First-principles data

When monoclinic Al4(P2S6)3 in C2, No. 5 is calculated with r²SCAN+rVV10, the bulk modulus B is 33 GPa.
When MnBe12 in I4/mmm is calculated with r2SCAN, the Mn 3d PDOS per atom integrated over occupied states is 5.7 and the Mn 3d-band center vs. E_F (occupied states) is -2.67 eV.